Calculations on phenacite-type germanium nitride (started as P63/m) with LDA yield a volume of 11.9 Å³ per atom.

Calculations on Eu₂Sc₂CAs₂ (P6̄m2, No. 187) with SevenNet-l3i5 (machine-learned potential) yield a shear modulus (Hill average) of 21.06 GPa, a Young's modulus (Hill average) of 57.13 GPa, an elastic constant C11 of 84.75 GPa, an elastic constant C12 of 62.32 GPa, an elastic constant C13 of 42.61 GPa and an elastic constant C33 of 136.0 GPa.